{"formula": "triclinic BaAl2GeS6", "sg": "P1", "xc": "r²SCAN", "rms displacement along one axis at 0 K (Ba) [Å]": 0.050, "rms displacement along one axis at 0 K (Al) [Å]": 0.052, "rms displacement along one axis at 0 K (Ge) [Å]": 0.042, "rms displacement along one axis at 0 K (S) [Å]": 0.055}